Calculated properties

We ran r2SCAN+D3(BJ)-ATM on B20 PdGa and found that its N(E) within ~0.2 eV of EF is 0.260 states/eV per atom.

We ran GGA-PBEsol on Y2Sc3GaN6(100) (No. 12) (20.6-Å-thick slab) and found that its electron affinity χ is 2.83 eV.

When a neutral Sb vacancy (site 1 of 2) in Ca8Sb5Te (I-4) (28-atom cell, from the pure elements) is calculated with r2SCAN+SOC (remark: doubtful: it includes the strain energy of another functional's geometry), the E_form is 1.77 eV.

When Zn incorporated on the B sublattice in InAl2BP4 (Amm2) (1 in 4) is calculated with WC (remark: doubtful: it includes the strain energy of another functional's geometry), the substitution energy E_sub is -1.41 eV.

When Y7CoIrTe2 (Cm) is calculated with DFT-LDA, the calculated energy band gap is 0.00 eV.

We ran HSE06 hybrid DFT on the neutral tantalum vacancy (VTa) in LiBa4Ta3O12 (No. 229) (40-atom supercell, referenced to the pure elements) (remark: doubtful: it includes the strain energy of another functional's geometry) and found that its E_form is 18.25 eV.

When Sc2HfIn3 (P4/mmm) is calculated with HSE12s, the N(E) within ~0.2 eV of EF is 0.727 states/eV per atom.

We ran GGA-PBEsol on a (10-10) slab of FePt2 (ca. 15 Å thick, outermost iron exchanged for osmium) and found that its N(E) within ~0.2 eV of EF is 0.938 states/eV per atom, its spin polarization near EF is -10.76 % and its maximum atom-resolved spin moment is 3.145 μB.